{"formula": "Mg2AsCl", "sg": "R3m, #160", "case": "+3% biaxial strain in the (0001) plane", "xc": "DFT-LDA", "energy relative to the unstrained cell [meV/atom]": 10.80, "mean in-plane stress, positive in tension [GPa]": 2.222}
{"formula": "intermetallic TiIrCo2", "sg": "P4/mmm, #123", "case": "-0.5% biaxial strain in the (110) plane", "xc": "MACE-MPA-0 (machine-learned potential)", "energy relative to the unstrained cell [meV/atom]": 0.743, "mean in-plane stress, positive in tension [GPa]": -1.883}
{"formula": "wurtzite ZnO", "sg": "P63mc", "case": "+3% biaxial strain in the (0001) plane", "xc": "PET-MAD-S 1.6 (machine-learned potential)", "energy relative to the unstrained cell [meV/atom]": 14.43, "mean in-plane stress, positive in tension [GPa]": 6.253}
{"formula": "demicheleite-(Cl) (BiSCl)", "case": "+1.5% uniaxial strain along [001]", "xc": "PBE+D3(BJ)", "energy relative to the unstrained cell [meV/atom]": 0.165, "uniaxial stress, positive in tension [GPa]": 0.175}
{"formula": "lanthanum yttrium oxide LaYO3", "sg": "P3m1, #156", "case": "-2.25% uniaxial strain along [1-100]", "xc": "MACE-MPA-0 (machine-learned potential)", "energy relative to the unstrained cell [meV/atom]": -0.018, "uniaxial stress, positive in tension [GPa]": -0.527}
{"formula": "rocksalt GaN", "sg": "Fm-3m, #225", "case": "+1.6% uniaxial strain along [111]", "xc": "DFT (PBE)", "energy relative to the unstrained cell [meV/atom]": 3.564, "uniaxial stress, positive in tension [GPa]": 7.312}
{"formula": "GeSi3", "sg": "Cm, #8", "case": "+1% uniaxial strain along [001]", "xc": "Tersoff (force field)", "energy relative to the unstrained cell [meV/atom]": 0.627, "uniaxial stress, positive in tension [GPa]": 0.880}
{"formula": "Ag2Cu3Al5", "sg": "C2/m", "case": "+6.75% shear strain between [001] and [010]", "xc": "EAM (force field)", "remark": "doubtful: it relaxed to a cell whose proportions differ from the given one's by over 8%", "energy relative to the unstrained cell [meV/atom]": 4.360, "shear stress [GPa]": 1.114}
{"formula": "W3MoGe3Si5", "sg": "Cm", "case": "+0.8% uniaxial strain along [001]", "xc": "CHGNet 0.3.0 (machine-learned potential)", "energy relative to the unstrained cell [meV/atom]": 0.310, "uniaxial stress, positive in tension [GPa]": 0.728}
{"formula": "ZnSnN2", "sg": "R3m", "case": "+1% biaxial strain in the (0001) plane", "xc": "PET-OMAD-S (machine-learned potential)", "energy relative to the unstrained cell [meV/atom]": 2.504, "mean in-plane stress, positive in tension [GPa]": 2.954}
{"formula": "ZrTa2WC4", "sg": "Cmmm", "case": "+3% biaxial strain in the (010) plane, other dimensions held", "xc": "PET-OMat-S (machine-learned potential)", "energy relative to the unstrained cell [meV/atom]": 44.22, "mean in-plane stress, positive in tension [GPa]": 19.01}
{"formula": "InGa5PAs5", "sg": "Cm", "case": "+1.5% biaxial strain in the (010) plane", "xc": "MACE-MPA-0+D3(BJ) (machine-learned potential)", "energy relative to the unstrained cell [meV/atom]": 4.314, "mean in-plane stress, positive in tension [GPa]": 1.956}
{"formula": "tantalum niobium phosphide TaNbP2", "sg": "Pc, #7", "case": "-1.5% biaxial strain in the (001) plane", "xc": "SevenNet-0 (machine-learned potential)", "energy relative to the unstrained cell [meV/atom]": 7.519, "mean in-plane stress, positive in tension [GPa]": -4.965}
{"formula": "intermetallic MnAuAl4", "sg": "I422, #97", "case": "+0.75% uniaxial strain along [001]", "xc": "DFT (PBE)", "remark": "doubtful", "energy relative to the unstrained cell [meV/atom]": 0.426}
{"formula": "magnesium zinc oxide MgZnO2", "sg": "P3m1, #156", "case": "-0.75% biaxial strain in the (11-20) plane", "xc": "rigid-ion Morse (force field)", "energy relative to the unstrained cell [meV/atom]": 0.521, "mean in-plane stress, positive in tension [GPa]": -0.921}
{"formula": "NbW2CN2", "sg": "P-6m2, #187", "case": "-2.4% uniaxial strain along [0001]", "xc": "PET-OMAD-S (machine-learned potential)", "energy relative to the unstrained cell [meV/atom]": 11.54, "uniaxial stress, positive in tension [GPa]": -15.38}
{"formula": "indium gallium nitride InGaN2", "sg": "P3m1, #156", "case": "+2% biaxial strain in the (10-10) plane", "xc": "GFN1-xTB (tight binding)", "energy relative to the unstrained cell [meV/atom]": 5.698, "mean in-plane stress, positive in tension [GPa]": 3.047}
{"formula": "GaAlAsBi", "sg": "I2_12_12_1, #24", "case": "-2% biaxial strain in the (001) plane", "xc": "MACE-MPA-0 (machine-learned potential)", "energy relative to the unstrained cell [meV/atom]": 4.718, "mean in-plane stress, positive in tension [GPa]": -1.361}
{"formula": "intermetallic Ru7Co", "sg": "Amm2, #38", "case": "+1% uniaxial strain along [001]", "xc": "PET-OMat-S (machine-learned potential)", "energy relative to the unstrained cell [meV/atom]": 1.801, "uniaxial stress, positive in tension [GPa]": 4.191}
{"formula": "niobium bromide NbBr4", "sg": "C2/m, #12", "case": "+4.5% biaxial strain in the (100) plane, other dimensions held", "xc": "r²SCAN+D3(BJ)", "energy relative to the unstrained cell [meV/atom]": 16.83, "mean in-plane stress, positive in tension [GPa]": 1.941}
{"formula": "PdNiGe2", "sg": "Pmn21", "case": "+1.5% uniaxial strain along [001]", "xc": "MACE-MPA-0 (machine-learned potential)", "energy relative to the unstrained cell [meV/atom]": 0.837, "uniaxial stress, positive in tension [GPa]": 1.190}
{"formula": "In4Al4P4Sb3As", "sg": "R3m, #160", "case": "-1% biaxial strain in the (0001) plane", "xc": "PET-MAD-S 1.6 (machine-learned potential)", "energy relative to the unstrained cell [meV/atom]": 2.210, "mean in-plane stress, positive in tension [GPa]": -1.322}
{"formula": "Cd6HgTe7", "sg": "R3m", "case": "+1.5% uniaxial strain along [0001]", "xc": "RPBE", "energy relative to the unstrained cell [meV/atom]": 0.969, "uniaxial stress, positive in tension [GPa]": 0.589}
{"formula": "CaCdAsI", "sg": "Pmm2, #25", "case": "+3% uniaxial strain along [001], other dimensions held", "xc": "DFT (PBEsol)", "energy relative to the unstrained cell [meV/atom]": 2.382, "uniaxial stress, positive in tension [GPa]": 0.774}
{"formula": "rock-salt ScN", "sg": "Fm-3m", "case": "+0.8% biaxial strain in the (001) plane", "xc": "PET-MAD-S 1.6 (machine-learned potential)", "energy relative to the unstrained cell [meV/atom]": 1.973, "mean in-plane stress, positive in tension [GPa]": 3.521}
{"formula": "intermetallic CuZr", "sg": "Cm, #8", "case": "+1% biaxial strain in the (010) plane", "xc": "PET-OMAD-S (machine-learned potential)", "energy relative to the unstrained cell [meV/atom]": 1.401, "mean in-plane stress, positive in tension [GPa]": 1.280}
{"formula": "sodium copper oxide NaCuO", "sg": "I4/mmm, #139", "case": "-1.5% uniaxial strain along [100]", "xc": "CHGNet 0.3.0+D3(BJ) (machine-learned potential)", "energy relative to the unstrained cell [meV/atom]": 0.475, "uniaxial stress, positive in tension [GPa]": -0.688}
{"formula": "intermetallic Ni2PtPd", "sg": "C2/m, #12", "case": "-2% biaxial strain in the (001) plane", "xc": "SevenNet-0 (machine-learned potential)", "energy relative to the unstrained cell [meV/atom]": 7.825, "mean in-plane stress, positive in tension [GPa]": -4.838}
{"formula": "SnGe2Si3N8", "sg": "Pm, #6", "case": "-3% uniaxial strain along [100], other dimensions held", "xc": "DFT (PBEsol)", "energy relative to the unstrained cell [meV/atom]": 9.076, "uniaxial stress, positive in tension [GPa]": -7.644}
{"formula": "tungsten molybdenum nitride WMoN2", "sg": "Pmm2, #25", "case": "-2.4% uniaxial strain along [001]", "xc": "MACE-MPA-0 (machine-learned potential)", "energy relative to the unstrained cell [meV/atom]": 9.718, "uniaxial stress, positive in tension [GPa]": -13.52}
{"formula": "YLuSe2F2", "sg": "R-3m, #166", "case": "+1.6% biaxial strain in the (0001) plane, other dimensions held", "xc": "MACE-MPA-0 (machine-learned potential)", "energy relative to the unstrained cell [meV/atom]": 5.806, "mean in-plane stress, positive in tension [GPa]": 2.646}
{"formula": "Al4Se3S", "sg": "P3m1", "case": "+0.8% biaxial strain in the (0001) plane", "xc": "PET-MAD-S 1.6+D3(BJ) (machine-learned potential)", "energy relative to the unstrained cell [meV/atom]": 1.216, "mean in-plane stress, positive in tension [GPa]": 0.996}